Simulation summary

An iridium dopant on a magnesium site in sellaite (magnesium fluoride) was studied in DFT-r2SCAN, where its shortest Ir–F separation, defect charge +2 equals 1.95 Å, its off-center distance of the Ir dopant, charge state +2 equals 0.01 Å, its shortest Ir–F separation, defect charge +1 equals 2.01 Å, its off-center distance of the Ir dopant, charge state +1 equals 0.02 Å, its shortest Ir–F separation, defect charge 0 equals 2.05 Å and its off-center distance of the Ir dopant, charge state 0 equals 0.00 Å.